Simulation summary

PBEsol run on w-GaN with 18.8% Ge and 6.25% compensating vacancies on the cation sublattice, relaxed lattice parameters and positions (zero stress), one Ga36Ge9N48 SQS, no configurational averaging (remark: not checked against measurements) finished: static k value perpendicular to the c-axis at fixed strain = 10.37, clamped static relative permittivity along the c axis = 11.53
DD-PBE0 on HSE06 geometries run on ZnGaInO4 [P2/m, #10], Ir_Ga center, Ga and Zn ordered in rows, charge +3, spin 1/2, about Cs symmetry, nucleus: O with 1 Ir at 1.92 Å and 3 In at 2.30 to 2.33 Å, 1.92 Å from the atom with the most spin finished: isotropic ¹⁷O HFCC = -8.90 MHz, anisotropic ¹⁷O hyperfine coupling constant b (A∥ = a + 2b) = -18.6 MHz, ¹⁷O quadrupole coupling constant = -5.55 MHz, integrated spin magnetization in the atom's Voronoi volume = 0.107 electrons